Calculated properties

Within RPBE on rescaled r²SCAN geometries, a freestanding 0.4 nm (11$\bar{2}$0) film of Ni$_{2}$Al$_{3}$ (space group P$\bar{3}$m1) (2-atomic-layer film with current flowing along [1$\bar{1}$00] at 300 K) (remark: not checked against measurements) is found to have a ballistic conductance per width (Fermi level shifted by -0.2 eV) of 6.18 G₀/nm, a ballistic conductance per width (Fermi level shifted by -0.1 eV) of 6.22 G₀/nm, a ballistic conductance per width (Fermi level shifted by +0.1 eV) of 5.04 G₀/nm and a ballistic conductance per width (Fermi level shifted by +0.2 eV) of 4.51 G₀/nm. The recoil ejection of WH from the surface of initially bare W(110), then modified (added H: 14.2 per nm²) (kick along the outward normal to the group WH as a whole with ligands that it shared with its neighbours, which has 10 W-W, 2 W-H and 2 H-W bonds to the surface and whose W lies 1.10 Å below the highest atom, 0.85 nm² cell at 0 K) was studied in PBEsol on r²SCAN geometries (remark: the same calculation in r2SCAN missed its lab check on differences between elements' cohesive energies), where its frozen-atom removal energy (to take neutral WH far away with every atom frozen) equals 11.77 eV. Within r²SCAN-D4//ωB97X-D3(BJ), the protolytic elimination of HF from RhF$_{6}$ + HCOOH to form Rh(HCOO)F$_{5}$ in the gas phase (remark: the same calculation in ωB97M-V missed its lab check on activation energies) is found to have a transition-state enthalpy at 298 K (relative to the separated reactants, quartet path, step 1 of 3) of 149.0 kJ/mol. The reaction S-H* + TiCl4 → S-TiCl3* + HCl (first ligand exchange) on zinc-blende ZnS(110), with one H2S for each top Zn, a third of them split into SH and H (1.22 nm² cell) was studied in transition-state theory on ωB97M-V//r²SCAN+rVV10 (remark: r2SCAN+rVV10 missed its lab check on barriers; the reference surface relaxed to a lower form), where its log10 of the rate of crossing the barrier in s⁻¹ (from the gas at 1 Torr, per free site, 100 °C) equals -1.7, its log10 of the rate of crossing the barrier in s⁻¹ (from the gas at 1 Torr, per free site, 200 °C) equals -1.2, its log10 of the rate of crossing the barrier in s⁻¹ (from the gas at 1 Torr, per free site, 300 °C) equals -0.8, its log10 of the rate of crossing the barrier in s⁻¹ (from the gas at 1 Torr, per free site, 400 °C) equals -0.6, its log10 of the rate constant of crossing the barrier in s⁻¹ (from the adsorbed state, 100 °C) equals 1.5 and its log10 of the rate constant of crossing the barrier in s⁻¹ (from the adsorbed state, 200 °C) equals 3.8. the cleavage of Si$_{2}$Cl$_{6}$* into SiCl$_{2}$SiCl$_{3}$* and Cl* on the (100) face of Co/Si-terminated CoSi predosed with 2.6 acac per square nanometre (1.56 nm² cell, acac: acetylacetonate) was studied in RPBE//rev-vdW-DF2 (remark: getting through the layer probably has a higher barrier; it binds differently on the clean surface; the clean surface's cell may differ in width), where its energy of the transition state less that on the clean surface, both relative to the gas equals 2.20 eV. Within r²SCAN on r²SCAN+rVV10 geometries, an O atom (in C7H12NOZr; bonded to H and Zr, and to Hf of the surface) of the adsorbed product of the step O-Zr(C5H5)(NMe2)2* + H2O → O-Zr(C5H5)(NMe2)(OH)* + HNMe2 (earlier: ZrCp(NMe2)3 binds at O-H and loses NMe2 as HNMe2) on hydroxylated monoclinic HfO$_{2}$($\bar{1}$11) surface (2.3 terminal OH/nm², 2.3 bridging OH/nm²) (θ = 0.76 nm⁻²) (remark: the product may have lower forms) is found to have a Bader charge of O (ground state) of -1.34 e, a Bader charge of O (with the core hole, counting its charge) of -0.83 e and an adsorbate's gain of Bader electrons with the core hole (which overstates the charge transfer) of 0.22. Within rev-vdW-DF2, the ZrSi$_{2}$(021) slab with one Cl atom substituted at the Zr site 1.1 Å below its Si-terminated surface (axes c < a < b, Cl relaxes off the site) (remark: metastable, as the impurity lies over 1 eV lower away from the site) is found to have a distance from Cl to the nearest Zr of 2.62 Å. Within DFT-PBEsol, the band of the B-O stretch of O bonded to B and Si (one mode per cell) at the reacting site after the step O-SiMe3* + BCl3 → O-BCl2* + SiMe3Cl (earlier: SiMe3(NMe2) binds at O-H and loses NMe2 as HNMe2) on (101) surface of α-cristobalite SiO$_{2}$ with 4.9 Q³ silanols/nm² (1.6 nm² per periodic cell) (remark: the product may have lower forms) is found to have a mean length of the stretching bonds of 1.325 Å. Within LAK with a full core hole on r²SCAN geometries, an O atom (neighbours In at 2.05 Å (which has 5 O), In at 2.08 Å (5 O), Zn at 2.22 Å (5 O)) in amorphous In-Ga-Zn oxide (In:Ga:Zn = 1:3:2) (defect-free, quenched sample 7, 1 eV broadening, energy scale calibrated to ZnO's measured peak) (remark: not checked against measurements; a learned potential made the glass) is found to have a peak cross-section of the O K-edge absorption (1st of 3 peaks) of 0.74 Mb, a peak cross-section of the O K-edge absorption (2nd of 3 peaks) of 0.78 Mb and a peak cross-section of the O K-edge absorption (3rd of 3 peaks) of 0.44 Mb. Osmium at the zinc position in wurtzite ZnO (space group P6$_{3}$mc) (charge +1, spin 3/2, about Cs symmetry, nucleus: Os with 5 O at 1.96 to 2.25 Å, part of the defect and with the most spin) was studied in DFT-HSE06 (remark: transition-metal guests' couplings missed their lab check; the ground state is unsure; much of the isotropic part may be the PAW potential's error; the PAW potential made test molecules' isotropic parts too large; the orbital term is left out, and may be large; the isotropic part lacks core polarization; in a test radical the isotropic part was over 25% off the all-electron value), where its isotropic ¹⁸⁹Os hyperfine coupling a equals 21.6 MHz. Vacancy-assisted gallium migration in ZrN (space group Fm$\bar{3}$m) (substitutional on the N site, paired with a N vacancy, chemical potentials limited by the elemental phases or spontaneous vacancy formation, competing compounds neglected) was studied in RPBE on r²SCAN geometries (remark: the same calculation in r2SCAN missed its lab check; diffusion in real samples may be far faster), where its activation energy of diffusion with equilibrium vacancies (Zr-rich) equals 2.81 eV and its activation energy of diffusion with equilibrium vacancies (N-rich) equals 4.78 eV. The reaction HCl(g) → HCl(surface, split or whole) on AlN(0001), with NH2 on three in four of the top Al atoms and NH3 on the rest, after adsorbing 6.0 HCl per nm² (1.00 nm² cell) was studied in r²SCAN+rVV10 (remark: not checked against measurements; the polar slab has an unscreened field), where its mean reaction energy (from zero up to this coverage) equals -1.42 eV and its mean reaction energy (from 4.0 per nm² up to this coverage) equals -1.53 eV. An interstitial silver atom in GaAlSb$_{2}$ (space group P$\bar{4}$m2) (chemically ordered alloy) was studied in DD-RSH-CAM (remark: the guest may have taken a host atom's site), where its distance from the Ag atom to its nearest neighbour, Ga (charge -1) equals 2.58 Å. Indium at the tin position in Zn$_{2}$SnO$_{4}$ (space group P4$_{1}$22) was studied in DD-RSH-CAM (remark: a charge may not be stable; the host's gap may be too wide; this method missed its lab check), where its transition level above valence band (0/-1) equals 1.90 eV and its transition level below conduction band (0/-1) equals 2.88 eV. A Ga atom (bonded to 5 O; 3.44 Å from the defect) at an O vacancy holding one H (charge -1; as H on metal; the missing O was bonded to 1 In, 2 Ga and 1 Zn; nearest metals Ga at 1.5 Å, Zn at 1.7 Å, In at 2.4 Å, Ga at 2.5 Å and Ga at 2.9 Å) in amorphous InGaZnO$_{4}$ (a-InGaZnO$_{4}$) was studied in DFT-r2SCAN (remark: not checked against measurements; a learned potential made the glass; it may ionize in a larger cell; metals trap two of the electrons, and in HSE06 such forms are almost never as stable as charge +1; without the cell's charged background, about 0.2 eV higher per unit of positive charge; with the core hole its sign may differ), where its initial-state Ga 1s binding-energy shift (relative to its element's mean in the defect-free film) equals 0.02 eV and its initial-state Ga 1s binding-energy shift (relative to the same atom without the defect) equals -0.04 eV. Within DFT-r2SCAN, a Zn atom (bonded to 5 O; to 4 O without the defect; 2.48 Å from the defect) at interstitial H (charge -1; as a hydroxyl; nearest metals Zn at 2.3 Å, Zn at 2.4 Å, Zn at 2.5 Å, Ga at 2.5 Å and Zn at 2.7 Å) in non-crystalline Ga-Zn oxide of metal composition Ga:Zn = 1:5 (remark: such values missed their lab check; a learned potential made the glass; metals trap two of the electrons, and in HSE06 such forms are almost never as stable as charge +1; includes a lasting rearrangement of the glass) is found to have a quadrupole coupling C_Q of ⁶⁷Zn of 14.7 MHz and a field-gradient asymmetry η of 0.45.